| Formula | Space group | Method | Remark | Enthalpy of mixing ΔH_mix from the P4/mmm end members Ni₂AuCuN and Co₂AuCuN [meV atom⁻¹] |
|---|---|---|---|---|
| Co₃NiAu₂Cu₂N₂ | Fmmm, No. 69 | DFT-LDA | doubtful: it includes the strain energy of another functional's geometry | 9.120 |